r2SCAN+rVV10 run on CdMe2 adsorbed on α-cristobalite SiO2(101) with 4.9 single silanols per nm², molecular adsorption, coverage 0.61 nm⁻² finished: shortest bond from adsorbate Cd to surface O = 2.63 Å, largest adsorption-induced change in Cd-C bond length = 0.024 Å